AgRuF7 [C2/m, no. 12] by DFT-r2SCAN => largest atomic magnetic moment 1.54 Bohr magnetons, saturation magnetisation μ_0M_s 0.00 T, energy change from FM to the most stable non-FM ordering -5 meV per magnetic atom
double perovskite Sr2CoIrO6 [I4/m, no. 87] by DFT-r2SCAN => largest atomic magnetic moment 2.80 Bohr magnetons, saturation magnetisation μ_0M_s 0.58 T, abs((N_↑ − N_↓)/(N_↑ + N_↓)) at E_F 100 %